According to DLPNO-CCSD(T)/CBS//B3LYP-D4 plus ωB97M-V/SMD solvation, the aqueous cleavage of the Si-N bond of Si(NH2)F2-NH2 (a cluster model of silicon nitride) by F⁻ (3 further explicit waters, etchant at 1 mol/L, associative path) (remark: this method missed its lab check) has a Gibbs energy of the seventh transition state relative to the separated reactants (Si-N breaks, 25 °C) of 7.7 kJ/mol and a Gibbs energy of the product complex relative to the separated reactants (25 °C) of -61.9 kJ/mol. According to ωB97M-V/C-PCM//B3LYP-D4, the aqueous cleavage of the Si-N bond of Si(NHSiH3)2F-NHSiH3 (a cluster model of silicon nitride) by water (helped by H3PO4) (3 further explicit waters, etchant at 1 mol/L, associative path) (remark: this method missed its lab check) has a Gibbs energy of the seventh transition state relative to the separated reactants (H transfer, 25 °C) of 22.1 kJ/mol, a Gibbs energy of the seventh intermediate relative to the separated reactants (adduct, 25 °C) of 18.1 kJ/mol, a Gibbs energy of the eighth transition state relative to the separated reactants (Si-N breaks, 25 °C) of 27.4 kJ/mol and a Gibbs energy of the product complex relative to the separated reactants (25 °C) of -12.5 kJ/mol. According to PBE0-D3(BJ)/SMD//B3LYP-D4, the aqueous cleavage of the Si-N bond of Si(NH2)2(OH)-NHSiH3 (a cluster model of silicon nitride) by acetic acid (associative attack at 1 molar etchant, with 3 more water molecules included explicitly) (remark: this method missed its lab check) has a Gibbs energy of the seventh transition state relative to the separated reactants (Si-N breaks, 25 °C) of 17.4 kJ/mol and a Gibbs energy of the product complex relative to the separated reactants (25 °C) of -49.7 kJ/mol. According to ωB97M-V/C-PCM//B3LYP-D4, the splitting of the Si–O linkage of SiF3-OSi(NH2)3 (a molecular model of silicon oxynitride) by the HF2⁻ anion in aqueous media (associative attack at 1 molar etchant, with 3 more water molecules included explicitly) (remark: this method missed its lab check) has a Gibbs energy of the seventh transition state relative to the separated reactants (Si-O breaks, 25 °C) of -4.1 kJ/mol and a Gibbs energy of the product complex relative to the separated reactants (25 °C) of -46.3 kJ/mol.